Crystal & Space group & Case & Theory & Result \\
\hline
MgGeAs$_{2}$ & #122 & - & r2SCAN meta-GGA & refractive indices for light polarised (across c) 3.118; refractive indices for light polarised (along c) 3.262 \\
LaCu$_{2}$O$_{4}$ & #88 & - & r2SCAN meta-GGA & nearest neighbours (Cu–O) 1.89 Å; nearest neighbours (La–O) 2.51 Å \\
Ba$_{2}$Zr$_{3}$S$_{8}$ & #12 & T = 600 K & r²SCAN+rVV10 & cubic forces at classical thermal displacements percent of harmonic 27; four phonon percent of heat carrying phonons scattering 11; tunnelling percent of conductivity 21 \\
CaCuGeO4·H2O & P21/c & at 300 K & r2SCAN meta-GGA & frequency below which heat is carried (50%) 63 cm-1; frequency below which heat is carried (90%) 152 cm-1 \\
BaNd2BeO5 & P21/c & - & HSE06 hybrid DFT & electronic permittivity 4.11; refractive index 2.03; birefringence 0.030; reflectance below the gap 0.115; electronic polarisability 14.7 Å³ per formula unit \\
Pb$_{2}$HgO$_{2}$Cl$_{2}$ & #12 & T = 300 K & r²SCAN+rVV10 & frequency below which heat is carried in 100 nm grains (50%) 41 cm-1; frequency below which heat is carried in 100 nm grains (90%) 298 cm-1 \\
defect chalcopyrite ZnGa2Te4 & I-4 & - & r²SCAN+rVV10 and r²SCAN & elastic constant (C11) 56.3 GPa; elastic constant (C12) 25.9 GPa; elastic constant (C13) 28.6 GPa; elastic constant (C33) 58.6 GPa; elastic constant (C44) 31.5 GPa; elastic constant (C66) 30.6 GPa \\
Sr$_{6}$N$_{2}$Te$_{3}$ & #139 & - & HSE06 + SOC & undoped Seebeck coefficient with scattering by density of states (900 K) -785 μV/K \\
P2S3 & Pmn21 & at 300 K & r²SCAN+rVV10 & frequency below which heat is carried in 100 nm grains (50%) 83 cm-1; frequency below which heat is carried in 100 nm grains (90%) 212 cm-1 \\
Pu$_{2}$O$_{2}$S & #164 & - & r²SCAN+U and PBEsol+U & strongest infrared line 309 cm-1; strongest infrared line's intensity 1837 km/mol; total infrared intensity 4481 km/mol; highest polar longitudinal frequency 512 cm-1 \\
Ga$_{4}$SbAs$_{3}$ & #215 & hole-type charge carriers & HSE06 + SOC & Seebeck coefficient at 300 K (doping 1e+18 per cm³) 414 μV/K; Seebeck coefficient at 300 K (doping 1e+19 per cm³) 224 μV/K; Seebeck coefficient at 300 K (doping 1e+20 per cm³) 81 μV/K; Seebeck coefficient at 300 K (doping 1e+21 per cm³) 30 μV/K \\
Sc$_{2}$Se$_{3}$ & #166 & - & r²SCAN+rVV10 & mean on site force constant (Sc) 126 N/m; mean on site force constant (Se) 109 N/m \\